Simulation summary

monoclinic HfO2 [P21/c], Al on Hf's site next to interstitial Cu, charge 0, atom: O with 1 Al at 2.04 Å, 1 Cu at 2.10 Å and 2 Hf at 2.11 to 2.23 Å, 2.0 Å from the defect / r²SCAN / Bader charge of O (ground state) -1.39 e / change in the Bader charge of O (from the perfect crystal) -0.09 e
alpha-Al2O3 [R-3c], C on O's site next to La on Al's site, charge 0 / r²SCAN / Bader charge of O (one atom 3.5 Å from the defect's centre) -1.63 e / Bader charge of Al (one atom 3.6 Å from the defect's centre) 2.51 e / Bader charge of Al (one atom 4.4 Å from the defect's centre) 2.51 e